At the r2SCAN+U level, Cr2VF6 (P21/c) shows a mass per unit volume of 3.90 g/cm3.